Simulation summary

[DFT-PBE] orthorhombic InMnO3 [Pnma] (remark: doubtful: it includes the strain energy of another functional's geometry): heat of formation = -1.56 eV per atom
[DFT-PBE] tetragonal NbSiO4 [I-4m2] (remark: doubtful: it includes the strain energy of another functional's geometry): heat of formation = -2.34 eV per atom
[DFT (LDA)] Sr2HfNbO6 [P4/mmm]: heat of formation = -3.67 eV per atom
[rev-vdW-DF2] trigonal TaWSe4 [P-3m1]: heat of formation = -0.67 eV per atom
[DFT-PBE] In2Au2O3Te3 [C2]: heat of formation = -0.43 eV per atom
[PBE+D3(BJ)] AuSbAsCl [P3m1]: heat of formation = 0.05 eV per atom
[rev-vdW-DF2] tetragonal NaLiSc2S4 [P4/mmm]: heat of formation = -1.79 eV per atom
[DFT-PBE] rhombohedral Hf4C3N [R-3m] (remark: doubtful): heat of formation = -1.25 eV per atom
[DFT-PBE] rhombohedral IrNiSi4 [R-3m]: heat of formation = -0.40 eV per atom
[DFT-PBE] tetragonal CaFe9Si2 [I41/amd]: heat of formation = -0.15 eV per atom
[revPBE] Sr2HfFeO6 [Fm-3m], spins ferromagnetic: heat of formation = -2.44 eV per atom
[PET-OMat-S (machine-learned potential)] trigonal PbHfNSb [P3m1]: heat of formation = -0.52 eV per atom
[DFT-PBEsol] monoclinic Ta2W3VC6 [Cm]: heat of formation = -0.20 eV per atom
[DFT-PBE] filled skutterudite NaFe4Sb12: heat of formation = -0.08 eV per atom
[MACE-MPA-0 (machine-learned potential)] rhombohedral Mg2Zn3Se5 [R3m]: heat of formation = -0.93 eV per atom
[DFT-PBE] PbPt2S2Te [P-4m2]: heat of formation = -0.26 eV per atom